First-principles data

| formula | symmetry | system | method | result |
|---|---|---|---|---|
| Fe3Rh | Fm-3m | - | G0W0@PBEsol | PBEsol+G0W0 quasiparticle lifetime of electrons 2 eV above the Fermi level 3.4 fs; PBEsol+G₀W₀ inelastic mean free path (IMFP) of 2 eV electrons 1.2 nm; PBEsol+G₀W₀ inelastic mean free path (IMFP) of 5 eV electrons 1.1 nm; τh at 2 eV (G₀W₀, PBEsol starting point) 3.6 fs; hole λ_inel (2 eV, G₀W₀ on PBEsol) 0.8 nm; ratio of majority-spin to minority-spin electron inelastic mean free paths at 2 eV (G0W0 on PBEsol) 23.6 |
| Fe2CoNi | P4/mmm | - | G0W0@PBEsol | PBEsol+G0W0 quasiparticle lifetime of electrons 2 eV above the Fermi level 2.1 fs; PBEsol+G₀W₀ inelastic mean free path (IMFP) of 2 eV electrons 1.4 nm; PBEsol+G₀W₀ inelastic mean free path (IMFP) of 5 eV electrons 1.1 nm; τh at 2 eV (G₀W₀, PBEsol starting point) 3.2 fs; hole λ_inel (2 eV, G₀W₀ on PBEsol) 0.5 nm; ratio of majority-spin to minority-spin electron inelastic mean free paths at 2 eV (G0W0 on PBEsol) 23.8 |
| Mn2Ge | P-62m | start: PBEsol | G0W0@PBEsol | PBEsol+G0W0 quasiparticle lifetime of electrons 2 eV above the Fermi level 3.3 fs; PBEsol+G₀W₀ inelastic mean free path (IMFP) of 2 eV electrons 0.5 nm; τh at 2 eV (G₀W₀, PBEsol starting point) 2.6 fs; hole λ_inel (2 eV, G₀W₀ on PBEsol) 0.3 nm; PBEsol+G₀W₀ inelastic mean free path (IMFP) of 5 eV electrons 0.6 nm; ratio of majority-spin to minority-spin electron inelastic mean free paths at 2 eV (G0W0 on PBEsol) 18.0 |
| Mn3Co2Ni | P-3m1 | - | G0W0@PBEsol | PBEsol+G0W0 quasiparticle lifetime of electrons 2 eV above the Fermi level 3.7 fs; PBEsol+G₀W₀ inelastic mean free path (IMFP) of 2 eV electrons 1.3 nm; PBEsol+G₀W₀ inelastic mean free path (IMFP) of 5 eV electrons 1.0 nm; τh at 2 eV (G₀W₀, PBEsol starting point) 3.7 fs; hole λ_inel (2 eV, G₀W₀ on PBEsol) 0.7 nm; ratio of majority-spin to minority-spin electron inelastic mean free paths at 2 eV (G0W0 on PBEsol) 12.6 |
| MoON | Pmn21 | start: PBEsol | G0W0@PBEsol | PBEsol+G0W0 quasiparticle lifetime of electrons 2 eV above the Fermi level 2.1 fs; PBEsol+G₀W₀ inelastic mean free path (IMFP) of 2 eV electrons 0.6 nm; τh at 2 eV (G₀W₀, PBEsol starting point) 7.0 fs; hole λ_inel (2 eV, G₀W₀ on PBEsol) 1.9 nm; PBEsol+G₀W₀ inelastic mean free path (IMFP) of 5 eV electrons 0.4 nm |
| Al5Si3 | Pmma | start: PBEsol | G0W0@PBEsol | PBEsol+G0W0 quasiparticle lifetime of electrons 2 eV above the Fermi level 13.7 fs; PBEsol+G₀W₀ inelastic mean free path (IMFP) of 2 eV electrons 8.2 nm; τh at 2 eV (G₀W₀, PBEsol starting point) 14.1 fs; hole λ_inel (2 eV, G₀W₀ on PBEsol) 8.7 nm; PBEsol+G₀W₀ inelastic mean free path (IMFP) of 5 eV electrons 2.2 nm |